Computed values

Task: estimate the MS2 result for Hf8B5C3 in I4/mmm (remark: doubtful: it includes the strain energy of another functional's geometry).
Answer: HfC–HfB mixing energy (Fm-3m endmembers as reference) 20.18 meV/atom